Simulation summary

When a surface W atom (bonded to 10 W, and to Ga of the adsorbate; level with the adsorbate-free surface's top heavy atom; one of 3 alike) beside the adsorbed product of the step GaMe3 → GaMe2* + Me* on W(110) (clean surface) (θ = 0.88 nm⁻²) is calculated with r²SCAN on r²SCAN+rVV10 geometries (remark: the product may have lower forms), the ground-state Bader charge of W is -0.01 e, the QTAIM charge of W in the presence of the core hole, including the hole's charge is -0.61 e and the spread of initial-state W 4f7/2 binding-energy shifts over like sites (maximum minus minimum) is 0.07 eV.